{"formula": "clean Ru(0001) surface", "case": "bis(ethylcyclopentadienyl)ruthenium adsorbed on a full inhibitor layer of benzotriazole (bound by benzotriazole → C6H5N3*; 1.9 per nm²), 1.57 nm² cell", "xc": "r²SCAN+rVV10", "nearest-neighbour distance from the molecule's H to surface Ru [Å]": 2.76, "elevation of the precursor's Ru above the highest non-hydrogen atom of the undisturbed layer [Å]": 1.9, "net Bader charge on the adsorbed molecule [e]": -0.02}